First-principles data

## CdZn2Se3 (#9)
G0W0 with spin-orbit coupling results
theoretical bandgap energy: 2.18 eV